| Crystal | Symmetry | System | Theory | Remark | Result |
|---|---|---|---|---|---|
| alpha-Al<sub>2</sub>O<sub>3</sub> | R-3c | Re<sub>Al</sub> defect, net spin 2 μB at charge +2 and 3 μB at charge +1 | r2SCAN meta-GGA | - | ΔQ (+2/+1) 0.98 amu^½ Å; peak atomic displacement for the +2/+1 charge-state pair 0.09 Å |
| bixbyite In2O3 | Ia-3 | Mg on In's site, on the In site with 6 O neighbours at a mean 2.19 Å, net spin 2 μB at charge +1 and 1 μB at charge 0 | DD-r2SCAN | the same atoms are lower as another defect | ΔQ (+1/0) 5.08 amu^½ Å; peak atomic displacement for the +1/0 charge-state pair 0.27 Å |
| monoclinic ZrO2 | P21/c | interstitial N, net spin 0 μB at charge +3 and 1 μB at charge +2 | r2SCAN meta-GGA | - | ΔQ (+3/+2) 1.92 amu^½ Å; peak atomic displacement for the +3/+2 charge-state pair 0.15 Å |
| O vacancy in the interface region of nitrided SiO<sub>2</sub> on Si(001) | - | 1.1 Å into the amorphous SiO2 from interface 1, at a site bonded to 2 Si | HSE06 hybrid DFT | one site in one model; one charge is only metastable; this method missed its lab check; includes rebonding | ΔQ (+1/0) 12.6 amu^½ Å |
| 4H-SiC | P63mc | Zn on Si's site, on the hexagonal site of Si, net spin 3 μB at charge +1 and 2 μB at charge 0 | HISS | the spin is unsure | ΔQ (+1/0) 1.21 amu^½ Å; peak atomic displacement for the +1/0 charge-state pair 0.12 Å |
| argutite (GeO<sub>2</sub>) | - | Pd<sub>Ge</sub> defect, net spin 0 μB at charge 0 and 1 μB at charge -1 | r2SCAN meta-GGA | - | ΔQ (0/-1) 1.12 amu^½ Å; peak atomic displacement for the 0/-1 charge-state pair 0.12 Å |
| diamond cubic Si | Fd-3m | Zn<sub>Si</sub>–Si<sub>i</sub> complex, net spin 1 μB at charge +1 and 0 μB at charge 0 | HSE06 hybrid DFT | it has rearranged away from the named sites | ΔQ (+1/0) 0.27 amu^½ Å; peak atomic displacement for the +1/0 charge-state pair 0.01 Å |
| Ge-I | - | V<sub>Ge</sub>–V<sub>Ge</sub> complex, net spin 2 μB at charge -2 and 1 μB at charge -3 | HISS | the spin is unsure | ΔQ (-2/-3) 4.69 amu^½ Å; peak atomic displacement for the -2/-3 charge-state pair 0.22 Å |